Y<sub>2</sub>Pt [Pnma], (100) biaxial strain, ε = +2% | r2SCAN | density of electronic states g(E) within roughly 0.4 eV on either side of the Fermi level: 0.894 states/eV per atom | ΔE vs. the undeformed cell: 6.975 meV/atom | average in-plane stress (σ<sub>xx</sub> + σ<sub>yy</sub>)/2 (tensile > 0): 2.220 GPa
Ca<sub>7</sub>Bi<sub>3</sub>O<sub>2</sub> [I4/mmm], (001) biaxial strain, ε = +1.6% | r2SCAN | cell length a: 4.806 angstrom | c-axis length: 26.37 angstrom | density: 5.122 g/cm^3 | ⟨d<sub>NN</sub>⟩: 2.689 angstrom | shortest Bi–neighbor distance in the first coordination shell: 3.232 angstrom | distance from Bi to its farthest first-shell neighbor: 3.447 angstrom
Ag3HfF7 [Cm] | PBEsol (remark: doubtful) | hole effective mass m<sub>h</sub>* harmonically averaged over directions: 5.788 m₀
NbW<sub>2</sub> [Fd-3m] | r2SCAN | K<sub>0</sub>: 258 GPa
Na<sub>2</sub>LaYSe<sub>4</sub> [P2/m] | PET-MAD-S 1.6 (machine-learned potential) (remark: without LO-TO splitting) | highest-frequency Γ mode without LO–TO splitting: 209 1/cm
PtPd<sub>2</sub>Al [Fmmm], uniaxial strain ε = +1% along [100] | r2SCAN | average volume per atom: 14.7 Å3/atom
Ti<sub>3</sub>O [R32], at 4 GPa | GFN1-xTB (tight binding) | density of electronic states g(E) within roughly 0.4 eV on either side of the Fermi level: 3.007 states/eV per atom
Y<sub>2</sub>Cu<sub>3</sub>Al [R-3m] | optPBE-vdW | average volume per atom: 18.1 Å3/atom
TaPd8 [I4/mmm] | vdW-DF-C09 | average volume per atom: 14.7 Å3/atom
Sc<sub>4</sub>AsTeSe<sub>3</sub> [P1], ordered, space group P1 | HSE06 (remark: doubtful: it includes the strain energy of another functional's geometry) | ΔE relative to the Cm configuration: -6.076 meV/atom
FeCuAl [P4/nmm], moments alternating up-down-up-down | r2SCAN (remark: doubtful) | energy difference E − E(ferromagnetic start): 536.6 meV per Fe atom
FeRh<sub>2</sub>In [P4/mmm], parallel spins | MS0 | density of electronic states g(E) within roughly 0.4 eV on either side of the Fermi level: 0.444 states/eV per atom | near-E<sub>F</sub> spin polarization: -38.86 % | highest spin magnetic moment among all atomic sites: 3.332 μB
TiIr [Pm-3m], at 4 GPa | r2SCAN | computed E<sub>gap</sub>: 0.00 eV [measured: TiIr (phase not stated) at ambient pressure: band gap = 0 eV (a metal, no gap)]
BaSr<sub>3</sub>Zr<sub>4</sub>O<sub>12</sub> [P-42m], (001) biaxial strain, ε<sub>∥</sub> = +1%, ε<sub>⊥</sub> = 0 | rigid-ion Morse (force field) | ΔE vs. the undeformed cell: 3.138 meV/atom | average in-plane stress (σ<sub>xx</sub> + σ<sub>yy</sub>)/2 (tensile > 0): 3.459 GPa
Ti<sub>3</sub>SiO [Pm-3m] | PBEsol | ν<sub>H</sub>: 0.466 | longitudinal sound velocity v<sub>l</sub> (polycrystalline): 6.421 km s⁻¹ | shear sound speed (polycrystalline): 1.616 km s⁻¹ | θ<sub>D</sub> from the mean sound velocity: 233.5 K
CrPd<sub>8</sub> [I4/mmm], FM ordering | HSE06 (remark: doubtful: it includes the strain energy of another functional's geometry) | ΔH<sub>f</sub>: -0.13 eV atom⁻¹